Calculated properties

r2SCAN ΔSCF on r2SCAN+rVV10 geometries predicts that a surface Hf atom (bonded to 6 O, and to O of the adsorbate; 1.8 Å below the adsorbate-free surface's top heavy atom) beside the adsorbed product of the step O-SiH2(NHtBu)* + H2O → O-SiH2(OH)* + tBuNH2 (earlier: SiH2(NHtBu)2 binds at O-H and loses NHtBu as tBuNH2) on hydroxylated monoclinic HfO2(-111) surface (2.3 terminal OH/nm², 2.3 bridging OH/nm²) (coverage 0.76 per nm²) (remark: its lab check passed, but had no case like this; the product may have lower forms; less sure for a transition metal in a compound) has a Hf 4f7/2 relative binding energy (substrate line set to zero) of 0.17 eV, an initial-state component of the Hf 4f7/2 binding energy shift with respect to the substrate line of 0.04 eV and a Hf 4f7/2 final-state shift vs. the substrate line of 0.13 eV.